Simulation summary

NH₄Fe₃(SO₄)₂(OH)₆ (space group C2, monoclinic)
functional: DFT-HSE06
calculated band gap: 3.65 eV

K₂CdAu₄S₄ (space group Ibam, orthorhombic)
functional: DFT-r2SCAN
bulk over shear modulus: 3.64
longitudinal sound speed: 2.54 km/s
transverse sound speed: 1.14 km/s
mean sound speed: 1.28 km/s
Debye temperature: 131 K
minimum lattice thermal conductivity: 0.31 W/(m K)

Co₂PdGa₃ (space group P4/mmm, tetragonal)
functional: DFT-r2SCAN
interband ε2 (3 eV): 11
interband ε2 (5 eV): 10

C₁₀H₁₄N₂O₆S₂ (space group P2₁/c, monoclinic)
functional: r2SCAN+rVV10
hole mass (along c): 2.2 m_e
hole mass (along b): 2.3 m_e